DFT results

ZrTiV₄Mo₆ intermetallic in C2/m was studied in HISS, where its density of states within about 0.4 eV of the Fermi level equals 0.776 states/eV per atom, its highest zone-centre vibration of the computed cell equals 297.4 cm⁻¹ and its energy of mixing from TiV2Mo3 and ZrV2Mo3 in the Cmmm structure equals 7.669 meV/atom.

TaNb₂WO₆ (tantalum niobium tungsten oxide) in R3 was studied in LDA, where its density of states within about 0.4 eV of the Fermi level equals 0.582 states/eV per atom.

Within N12, RhCu₅ intermetallic in P2/m is found to have a density of states within about 0.4 eV of the Fermi level of 0.509 states/eV per atom.

Within LDA, W3Mo3Al2C4 in P-3m1 is found to have a density of states within about 0.4 eV of the Fermi level of 0.681 states/eV per atom.

Within r2SCAN+SOC, L10 MnPd in P4/mmm (-2.25% uniaxial strain along [110]) is found to have a density of states within about 0.4 eV of the Fermi level of 0.446 states/eV per atom, a largest spin moment on one atom of 4.162 μB and a largest orbital moment on one atom, in size of 0.005 μB. Experiment gives unstrained MnPd (CuAuI type, P4/mmm) an ordered moment of 4.4 μB (for Mn, 298 K, neutron diffraction).

Within HSE06, Ga₂GeLa₄Si₅ in C2 is found to have a density of states within about 0.4 eV of the Fermi level of 0.315 states/eV per atom and an energy of mixing from La2GaSi3 and La2GaGe3 in the Imm2 structure of 0.905 meV/atom.

Within r2SCAN, Ga2B5As2Sb5 in R3m is found to have a density of states within about 0.4 eV of the Fermi level of 0.133 states/eV per atom.

CN₅Zr₆ in R32 was studied in r2SCAN, where its density of states within about 0.4 eV of the Fermi level equals 0.566 states/eV per atom.